DFT results

[r2SCAN] MgZn4S5 (I-4m2): formation enthalpy = -1.12 eV atom⁻¹
[RPA@r2SCAN] dihafnium nitride (No. 164): formation enthalpy = -1.25 eV atom⁻¹